Relaxed structures from a DFT study of P on Ga's site at the Ga core of the 30° Shockley partial in GaAs (F-43m)

They can include metastable forms and reference structures, such as a clean host or a free molecule. Learned potentials proposed many of the starting structures, and made any amorphous part.

The defect in the dipole's cell (As288Ga287P, charge +2), relaxed in r2SCAN:
576
Lattice="21.4436 -19.6645 0.9696 20.3312 19.6645 -0.8532 0 0 16.0337" pbc="T T T"
As 12.494 9.402 -0.363
Ga 28.721 10.221 -0.288
As 17.193 6.133 -0.186
As 24.144 6.127 -0.155
Ga 19.511 6.943 -0.154
Ga 26.445 6.946 -0.21
As 19.486 9.396 -0.166
As 26.423 9.392 -0.211
Ga 14.827 10.209 -0.236
Ga 21.801 10.209 -0.16
As 14.856 12.675 -0.211
Ga 24.114 13.478 -0.152
Ga 17.258 3.682 -0.12
As 21.804 12.663 -0.124
Ga 17.189 13.483 -0.135
As 17.253 15.942 -0.05
As 24.136 15.931 -0.077
Ga 22.029 0.402 0.043
Ga 19.585 16.778 -0.021
As 12.97 -0.459 0.141
Ga 15.215 0.412 0.052
Ga 26.871 -2.856 0.234
Ga 12.989 -2.92 0.287
As 31.609 -3.601 0.383
Ga 10.731 -6.306 0.47
Ga 31.618 -6.098 0.495
As 10.758 -3.898 0.476
As 8.394 -7.012 0.596
Ga 6.1 -2.904 0.719
Ga 33.934 -2.865 0.865
As 6.137 -0.43 0.859
Ga 3.899 0.442 0.966
As 41.213 -0.422 1.099
Ga 38.931 0.426 1.159
As 4.22 2.884 1.204
Ga 6.583 3.684 1.268
As 34.106 -0.332 1.354
As 6.637 6.142 1.37
Ga 34.535 3.726 1.511
As 34.51 6.169 1.538
Ga 8.982 6.923 1.557
Ga 11.329 10.239 1.616
As 11.426 2.806 1.682
As 32.178 2.949 1.705
As 13.688 6.128 1.72
Ga 29.9 6.994 1.668
As 29.894 9.43 1.692
As 9.581 -0.624 1.763
Ga 13.742 3.671 1.796
Ga 27.649 3.702 1.842
As 27.612 6.147 1.788
Ga 16.015 6.944 1.803
As 15.999 9.402 1.782
As 22.957 9.392 1.841
Ga 18.324 10.212 1.836
Ga 25.265 10.206 1.802
As 25.261 12.655 1.834
As 18.43 2.857 1.908
As 25.369 2.861 1.905
Ga 20.739 3.674 1.917
As 20.675 6.125 1.859
Ga 22.983 6.941 1.85
As 18.339 12.669 1.872
Ga 20.66 13.487 1.891
As 23.227 -0.419 2.046
As 30.143 -0.343 1.963
Ga 25.521 0.413 2.003
As 20.709 15.943 1.975
Ga 23.026 16.775 1.957
As 16.28 -0.417 2.112
Ga 11.765 0.392 2.075
Ga 18.577 0.409 2.068
As 18.737 -16.78 2.208
Ga 21.055 -15.948 2.175
As 21.048 -3.686 2.191
Ga 16.411 -2.869 2.216
Ga 23.359 -2.87 2.192
As 21.113 -13.495 2.251
Ga 16.499 -12.68 2.313
Ga 23.436 -12.676 2.262
As 16.498 -10.229 2.335
As 23.459 -10.218 2.29
Ga 18.812 -9.409 2.291
Ga 25.786 -9.404 2.334
As 18.791 -6.956 2.274
As 25.786 -6.938 2.308
Ga 21.104 -6.139 2.257
As 14.119 -3.706 2.307
As 28.083 -3.636 2.289
Ga 14.158 -6.158 2.352
Ga 28.116 -6.118 2.38
Ga 9.556 -3.012 2.407
Ga 30.432 -2.842 2.359
P 32.2 0.692 2.367
As 30.449 -10.263 2.484
Ga 11.877 -9.439 2.466
As 11.863 -6.999 2.495
As 32.794 -6.944 2.534
Ga 7.234 -6.203 2.614
Ga 35.134 -6.159 2.747
As 7.251 -3.76 2.669
Ga 7.491 0.411 2.746
As 35.189 -3.684 2.833
Ga 37.553 -2.893 2.929
As 2.826 -0.425 2.975
Ga 0.544 0.424 3.035
As 37.773 -0.434 3.137
Ga 35.524 0.425 3.289
As 7.796 2.824 3.26
As 35.643 2.886 3.484
Ga 10.17 3.581 3.609
As 10.163 6.068 3.594
Ga 33.383 6.994 3.564
As 12.494 9.401 3.649
Ga 31.029 3.848 3.719
As 31.055 6.254 3.669
Ga 12.492 6.924 3.699
Ga 28.734 10.222 3.717
As 14.926 2.852 3.844
As 28.801 2.887 3.846
As 17.187 6.126 3.824
Ga 26.451 6.959 3.8
As 19.487 9.395 3.842
As 26.428 9.405 3.796
Ga 14.824 10.218 3.772
Ga 21.803 10.212 3.849
As 14.845 12.687 3.8
As 21.911 2.855 3.931
Ga 17.25 3.671 3.892
Ga 24.206 3.68 3.906
As 24.151 6.13 3.852
Ga 19.507 6.94 3.856
As 21.814 12.668 3.883
Ga 17.179 13.487 3.878
Ga 24.128 13.488 3.856
As 24.179 15.946 3.929
As 26.647 -0.421 4.041
Ga 22.062 0.406 4.039
Ga 28.91 0.432 3.993
As 17.23 15.946 3.971
Ga 19.563 16.775 3.992
As 19.77 -0.417 4.062
Ga 15.058 0.408 4.086
As 22.186 -16.78 4.174
Ga 24.518 -15.951 4.185
Ga 17.617 -15.942 4.235
As 17.581 -3.691 4.217
As 24.539 -3.687 4.22
Ga 19.881 -2.868 4.185
As 12.733 -0.438 4.197
As 17.647 -13.492 4.302
As 24.586 -13.496 4.269
Ga 19.963 -12.673 4.264
Ga 26.919 -12.687 4.333
As 19.971 -10.22 4.292
Ga 22.29 -9.405 4.29
As 15.33 -6.965 4.34
As 22.273 -6.951 4.271
Ga 17.635 -6.142 4.279
Ga 24.594 -6.142 4.296
Ga 12.941 -2.886 4.299
Ga 26.855 -2.866 4.26
As 13.05 -10.241 4.436
As 26.952 -10.224 4.352
Ga 15.353 -9.411 4.35
As 29.299 -6.937 4.412
As 31.675 -3.609 4.423
Ga 29.285 -9.416 4.46
Ga 10.671 -6.142 4.487
Ga 31.633 -6.104 4.506
As 10.638 -3.664 4.5
As 8.385 -6.997 4.603
Ga 6.169 -2.904 4.722
As 6.411 -0.441 4.817
Ga 34.043 -2.88 4.854
Ga 4.086 0.416 4.938
Ga 32.26 0.661 5.029
As 41.141 -0.424 5.125
Ga 38.858 0.423 5.203
As 4.248 2.872 5.203
As 34.366 -0.445 5.255
Ga 6.598 3.674 5.261
As 6.647 6.136 5.366
Ga 34.531 3.785 5.496
As 34.538 6.213 5.55
As 32.236 3.003 5.629
Ga 8.987 6.923 5.558
Ga 11.328 10.242 5.627
As 11.385 2.782 5.714
As 13.676 6.111 5.734
Ga 29.897 7.001 5.71
As 29.892 9.435 5.709
Ga 13.722 3.647 5.815
Ga 27.637 3.706 5.846
As 27.608 6.151 5.799
Ga 16.006 6.936 5.811
As 15.994 9.397 5.787
As 22.956 9.39 5.849
Ga 18.322 10.208 5.843
Ga 25.264 10.202 5.813
As 25.255 12.649 5.849
As 30.222 -0.371 5.932
As 18.436 2.857 5.914
As 25.36 2.86 5.918
Ga 20.743 3.674 5.925
As 20.677 6.125 5.867
Ga 22.985 6.94 5.857
As 18.34 12.666 5.876
Ga 20.661 13.487 5.895
Ga 18.595 0.409 6.039
Ga 25.489 0.41 6.041
As 20.713 15.944 5.973
Ga 23.031 16.781 5.95
As 16.305 -0.422 6.059
As 23.203 -0.421 6.067
As 18.724 -16.783 6.227
Ga 21.044 -15.95 6.19
As 21.045 -3.685 6.204
Ga 16.413 -2.874 6.209
Ga 23.354 -2.871 6.204
As 21.105 -13.496 6.262
Ga 16.516 -12.654 6.322
Ga 23.427 -12.675 6.272
As 16.508 -10.21 6.348
As 23.453 -10.219 6.298
Ga 18.819 -9.399 6.303
Ga 25.78 -9.409 6.345
As 18.792 -6.949 6.287
As 25.778 -6.948 6.316
Ga 14.164 -6.162 6.345
Ga 21.105 -6.137 6.269
As 14.121 -3.711 6.284
As 28.075 -3.662 6.294
Ga 30.404 -2.82 6.334
Ga 11.626 0.381 6.272
Ga 11.877 -9.443 6.441
As 11.867 -7.004 6.435
Ga 28.106 -6.13 6.389
As 30.45 -10.263 6.491
As 32.792 -6.943 6.552
Ga 7.227 -6.216 6.633
Ga 9.523 -3.011 6.625
As 7.225 -3.777 6.715
Ga 35.13 -6.157 6.774
As 35.178 -3.693 6.881
As 2.862 -0.417 6.913
Ga 7.347 0.431 6.948
Ga 37.528 -2.879 6.956
Ga 0.574 0.424 6.991
As 37.682 -0.415 7.193
As 9.514 -0.617 7.255
Ga 35.398 0.467 7.345
As 7.757 2.85 7.289
As 35.601 2.916 7.487
Ga 10.147 3.599 7.631
As 10.153 6.079 7.606
Ga 33.373 7.008 7.575
Ga 31.064 3.735 7.693
As 31.073 6.181 7.674
Ga 12.487 6.927 7.708
As 12.493 9.402 7.657
Ga 28.722 10.22 7.728
As 28.8 2.892 7.836
As 17.192 6.135 7.832
Ga 26.446 6.947 7.814
As 26.423 9.393 7.807
Ga 14.827 10.211 7.781
As 14.854 12.675 7.809
Ga 28.984 0.456 7.925
As 14.948 2.85 7.851
As 21.907 2.852 7.943
Ga 17.258 3.683 7.897
Ga 24.204 3.676 7.92
As 24.146 6.126 7.863
Ga 19.512 6.944 7.865
As 19.485 9.397 7.852
Ga 21.801 10.21 7.859
As 21.802 12.664 7.894
Ga 17.185 13.487 7.882
Ga 24.112 13.479 7.866
As 24.133 15.932 7.942
As 26.698 -0.413 8.027
As 17.248 15.945 7.97
Ga 19.58 16.779 7.996
As 19.729 -0.415 8.078
Ga 15.217 0.412 8.07
Ga 22.029 0.402 8.057
As 22.194 -16.783 8.175
Ga 24.525 -15.956 8.184
Ga 17.588 -15.946 8.248
As 17.565 -3.684 8.227
As 24.541 -3.686 8.226
Ga 19.868 -2.866 8.194
As 12.971 -0.459 8.159
As 17.643 -13.493 8.312
As 24.588 -13.501 8.269
Ga 19.957 -12.676 8.276
Ga 26.923 -12.699 8.335
As 19.973 -10.222 8.301
Ga 22.29 -9.407 8.3
As 22.274 -6.953 8.279
Ga 17.624 -6.137 8.289
Ga 24.593 -6.142 8.303
Ga 12.99 -2.919 8.304
Ga 26.856 -2.862 8.259
As 13.03 -10.213 8.447
As 26.951 -10.234 8.358
Ga 15.342 -9.405 8.361
As 15.316 -6.956 8.352
As 29.293 -6.943 8.42
As 31.645 -3.594 8.419
Ga 29.283 -9.42 8.468
Ga 10.731 -6.306 8.486
Ga 31.62 -6.083 8.514
As 10.759 -3.898 8.492
As 8.394 -7.012 8.611
Ga 6.099 -2.905 8.738
Ga 34 -2.813 8.877
As 6.134 -0.431 8.877
Ga 3.894 0.441 8.985
As 41.208 -0.421 9.112
Ga 38.921 0.419 9.175
As 4.219 2.882 9.222
As 34.16 -0.369 9.294
Ga 6.582 3.683 9.285
As 6.636 6.141 9.387
Ga 34.487 3.765 9.526
As 34.53 6.2 9.554
Ga 8.981 6.923 9.574
Ga 11.326 10.245 9.634
As 11.426 2.806 9.699
As 32.193 2.995 9.687
As 13.688 6.128 9.738
Ga 29.903 6.998 9.689
As 29.894 9.433 9.709
As 9.58 -0.625 9.781
Ga 13.742 3.671 9.814
As 27.618 6.14 9.805
Ga 16.014 6.946 9.821
As 15.997 9.405 9.801
Ga 25.267 10.206 9.821
As 18.432 2.857 9.926
As 25.375 2.857 9.923
Ga 20.74 3.673 9.936
Ga 27.663 3.689 9.868
As 20.677 6.125 9.877
Ga 22.986 6.94 9.869
As 22.959 9.391 9.858
Ga 18.322 10.215 9.854
As 18.335 12.673 9.891
As 25.262 12.655 9.851
Ga 20.656 13.489 9.909
As 30.045 -0.411 9.959
Ga 25.513 0.407 10.022
As 20.703 15.946 9.994
Ga 23.022 16.775 9.975
As 16.285 -0.416 10.13
As 23.22 -0.421 10.062
Ga 11.765 0.392 10.092
Ga 18.583 0.409 10.086
As 18.728 -16.785 10.226
Ga 21.045 -15.954 10.193
As 21.045 -3.685 10.207
Ga 16.413 -2.867 10.234
Ga 23.354 -2.871 10.208
As 21.108 -13.5 10.269
Ga 16.504 -12.659 10.33
Ga 23.43 -12.684 10.279
As 23.451 -10.228 10.307
Ga 18.817 -9.401 10.308
As 18.793 -6.95 10.29
As 25.767 -6.961 10.324
Ga 21.104 -6.137 10.274
As 14.12 -3.704 10.323
As 28.048 -3.685 10.302
Ga 30.363 -2.829 10.335
As 16.506 -10.213 10.352
Ga 25.775 -9.419 10.35
Ga 14.16 -6.156 10.369
Ga 28.09 -6.144 10.395
Ga 9.557 -3.014 10.424
Ga 32.167 0.654 10.369
As 30.448 -10.264 10.501
Ga 11.877 -9.435 10.484
As 11.864 -6.996 10.512
As 32.792 -6.94 10.553
Ga 7.236 -6.208 10.633
As 7.252 -3.763 10.687
Ga 35.132 -6.156 10.771
Ga 7.49 0.411 10.763
As 35.189 -3.695 10.858
Ga 37.544 -2.89 10.953
As 2.817 -0.424 10.994
Ga 0.531 0.422 11.055
As 37.782 -0.436 11.164
Ga 35.511 0.378 11.255
As 7.795 2.824 11.277
As 35.617 2.863 11.474
Ga 10.17 3.582 11.626
As 10.163 6.068 11.611
Ga 33.379 7.003 11.574
Ga 31.072 3.854 11.693
As 31.053 6.263 11.695
Ga 12.491 6.926 11.716
As 12.493 9.403 11.666
Ga 28.74 10.213 11.74
As 17.187 6.126 11.841
Ga 26.458 6.956 11.814
As 26.431 9.403 11.814
Ga 14.822 10.22 11.794
As 14.841 12.689 11.824
As 14.926 2.851 11.861
As 21.916 2.854 11.95
As 28.836 2.865 11.85
Ga 17.25 3.671 11.91
Ga 24.212 3.675 11.922
As 24.157 6.127 11.87
Ga 19.507 6.94 11.873
As 19.487 9.395 11.858
Ga 21.803 10.212 11.865
As 21.814 12.669 11.899
Ga 17.175 13.489 11.899
Ga 24.128 13.488 11.873
As 24.179 15.946 11.946
Ga 28.9 0.389 11.974
As 17.226 15.947 11.993
Ga 19.557 16.776 12.014
As 19.778 -0.416 12.083
As 26.627 -0.424 12.068
Ga 15.06 0.407 12.103
Ga 22.073 0.405 12.064
As 22.18 -16.783 12.191
Ga 17.581 -15.954 12.247
Ga 24.513 -15.954 12.202
As 17.583 -3.688 12.235
As 24.528 -3.695 12.236
Ga 19.884 -2.867 12.203
As 12.735 -0.439 12.214
As 17.643 -13.499 12.315
As 24.583 -13.499 12.287
Ga 19.956 -12.678 12.281
As 19.968 -10.224 12.309
Ga 22.285 -9.41 12.307
As 22.267 -6.956 12.288
Ga 17.637 -6.139 12.297
Ga 24.586 -6.148 12.311
Ga 12.942 -2.887 12.316
Ga 26.839 -2.87 12.264
Ga 26.917 -12.689 12.35
As 26.949 -10.227 12.369
Ga 15.354 -9.406 12.368
As 15.332 -6.961 12.358
As 29.296 -6.94 12.424
As 31.655 -3.59 12.411
As 13.052 -10.233 12.454
Ga 29.283 -9.416 12.477
Ga 10.672 -6.144 12.505
Ga 31.623 -6.078 12.515
As 10.638 -3.665 12.517
As 8.388 -7.003 12.623
Ga 6.169 -2.906 12.738
As 6.409 -0.441 12.834
Ga 32.249 0.645 12.846
Ga 34.031 -2.857 12.864
Ga 4.083 0.416 12.954
As 41.132 -0.423 13.155
Ga 38.843 0.42 13.226
As 4.248 2.872 13.219
As 34.36 -0.437 13.275
Ga 6.598 3.674 13.278
As 6.646 6.136 13.383
Ga 34.509 3.776 13.485
As 32.236 2.964 13.629
As 34.538 6.206 13.555
Ga 8.987 6.924 13.576
Ga 11.327 10.247 13.641
As 11.385 2.782 13.73
As 13.676 6.11 13.75
Ga 29.907 6.986 13.733
As 29.896 9.424 13.739
Ga 13.722 3.646 13.831
Ga 27.653 3.7 13.822
As 27.614 6.147 13.814
Ga 16.006 6.934 13.828
As 15.996 9.395 13.804
Ga 25.264 10.2 13.829
As 30.246 -0.357 13.936
As 18.437 2.857 13.931
As 25.372 2.858 13.935
Ga 20.744 3.673 13.941
As 20.678 6.125 13.882
Ga 22.987 6.939 13.871
As 22.957 9.389 13.865
Ga 18.322 10.207 13.859
As 25.256 12.648 13.865
As 18.341 12.665 13.892
Ga 20.662 13.486 13.912
As 20.715 15.943 13.989
Ga 23.033 16.781 13.967
As 16.306 -0.423 14.077
As 23.217 -0.42 14.1
Ga 18.596 0.408 14.057
Ga 25.508 0.408 14.069
As 18.713 -16.785 14.237
Ga 21.035 -15.952 14.205
As 21.047 -3.684 14.224
Ga 16.414 -2.874 14.227
Ga 23.357 -2.87 14.223
As 21.101 -13.498 14.279
Ga 16.512 -12.656 14.332
Ga 23.424 -12.676 14.289
As 23.451 -10.221 14.315
Ga 18.819 -9.399 14.319
As 25.775 -6.951 14.331
As 18.793 -6.949 14.305
Ga 21.105 -6.137 14.287
As 14.122 -3.711 14.302
As 28.066 -3.667 14.299
Ga 30.377 -2.79 14.311
Ga 11.626 0.381 14.288
As 16.508 -10.211 14.364
Ga 25.778 -9.411 14.36
Ga 14.164 -6.163 14.363
Ga 28.101 -6.132 14.397
As 30.45 -10.262 14.507
Ga 11.878 -9.445 14.459
As 11.867 -7.006 14.455
As 32.788 -6.935 14.56
Ga 7.228 -6.217 14.65
Ga 9.524 -3.011 14.642
As 7.225 -3.778 14.731
Ga 35.123 -6.148 14.797
As 35.163 -3.673 14.9
As 2.863 -0.417 14.932
Ga 37.521 -2.879 14.979
Ga 0.576 0.424 15.009
Ga 7.347 0.431 14.963
As 37.666 -0.416 15.244
As 9.515 -0.618 15.271
Ga 35.377 0.485 15.304
As 7.757 2.85 15.305
As 35.6 2.919 15.482
Ga 10.148 3.599 15.648
Ga 31.068 3.691 15.639
As 10.154 6.079 15.622
Ga 33.377 6.995 15.578
As 31.087 6.147 15.715
Ga 12.488 6.927 15.724
As 28.794 2.908 15.848
Ga 29.032 0.486 15.876
As 14.947 2.85 15.867
Ga 24.206 3.678 15.929
As 21.909 2.852 15.959
As 19.729 -0.416 16.098
As 26.749 -0.406 16.071
As 22.194 -16.782 16.189
Ga 24.526 -15.954 16.199
As 17.565 -3.686 16.246
As 24.552 -3.679 16.246
Ga 19.869 -2.867 16.212
Ga 17.597 -15.946 16.262
As 17.64 -13.495 16.325
As 24.589 -13.499 16.285
Ga 19.957 -12.675 16.293
As 19.973 -10.221 16.318
Ga 22.292 -9.404 16.318
As 22.279 -6.949 16.297
Ga 17.623 -6.139 16.307
Ga 24.6 -6.136 16.321
Ga 26.924 -12.698 16.352
As 26.951 -10.232 16.375
Ga 15.341 -9.411 16.377
As 15.315 -6.961 16.37
As 29.29 -6.941 16.433
As 13.03 -10.224 16.466
Ga 29.283 -9.42 16.486
